When Sc4RuIn3 (P4/mmm) is calculated with DFT-r2SCAN, the unscreened plasma frequency is 3.36 eV, the rms Fermi velocity ⟨v_F²⟩^(1/2) is 4.88 ×10⁵ m/s, the figure of merit ρ0λ is 24.4 ×10⁻¹⁶ Ω m², the ωp,min is 2.90 eV, the largest principal plasma frequency is 3.56 eV and the resistivity × MFP along the best axis is 23.3 ×10⁻¹⁶ Ω m².

When Ga₂LaRuZn (P4/mmm) is calculated with DFT-r2SCAN, the bulk elastic modulus is 98 GPa.

We ran DFT-r2SCAN on Sr2Mg2In3 (Cmcm) and found that its single-crystal elastic constant C11 is 48.9 GPa, its single-crystal elastic constant C12 is 26.7 GPa, its single-crystal elastic constant C13 is 28.3 GPa, its single-crystal elastic constant C22 is 73.5 GPa, its single-crystal elastic constant C23 is 16.2 GPa and its single-crystal elastic constant C33 is 62.1 GPa.

When InK₃S₆Y₂ (C2/m) is calculated with r2SCAN+rVV10, the average volume per atom is 24.9 A^3/atom.

When Cl₆KMnPu (P3̄1c) is calculated with r2SCAN+U, the magnitude of the Mn quadrupole coupling constant is 1.21 MHz, the highest ν_NQR(Mn) is 0.342 MHz, the electric field gradient Vzz at Cl is -5.11 ×10²¹ V/m², the (Vxx − Vyy)/Vzz at the Cl site is 0.45, the magnitude of the Cl quadrupole coupling constant is 10.1 MHz and the highest ν_NQR(Cl) is 5.21 MHz.

When CMgSbSc₂ (P4/mmm) is calculated with DFT-r2SCAN, the imaginary part of the dielectric constant due to interband transitions at 0.5 eV is 11, the imaginary part of the dielectric constant due to interband transitions at 0.75 eV is 8.2, the imaginary part of the dielectric constant due to interband transitions at 1 eV is 8.9, the imaginary part of the dielectric constant due to interband transitions at 1.25 eV is 10, the imaginary part of the dielectric constant due to interband transitions at 1.5 eV is 12 and the imaginary part of the dielectric constant due to interband transitions at 2 eV is 11.

When BFeV (P6̄2m) is calculated with DFT-r2SCAN, the magnetization M is 0.00 μB per atom.

We ran DFT-r2SCAN on RhSe₄V₂ (C2/m) and found that its site-averaged V spin moment (incl. induced contributions) is 2.09 μ_B.

We ran DFT-r2SCAN on K2PuHfO6 (Fm-3m) and found that its average volume per atom is 14.3 A^3/atom.

We ran DFT-r2SCAN on MnSi₂Ti₂ (Immm) and found that its bare intraband plasma frequency ħω_p is 2.09 eV, its smallest eigenvalue of the unscreened plasma frequency tensor is 1.79 eV, its lowest plasmon energy ħω_pl is 18.78 eV, its solar absorptance at zero transmittance is 45 %, its fraction of daylight transmitted by a 10-nm-thick film is 25 % and its width of the hyperbolic region is 0.00 eV.

When SrPdO3 (C2221) is calculated with DFT-r2SCAN, the CBM effective mass is 1.40 mₑ.

When InRh₆Ti₅ (P2/m) is calculated with DFT-r2SCAN, the titanium 3d occupation number per atom is 2.7, the mean energy of the filled titanium 3d states measured from the Fermi level is -2.66 eV, the rhodium 4d occupation number per atom is 8.3, the mean energy of the filled rhodium 4d states measured from the Fermi level is -3.32 eV, the indium 5s occupation number per atom is 1.1 and the mean energy of the filled indium 5s states measured from the Fermi level is -6.99 eV.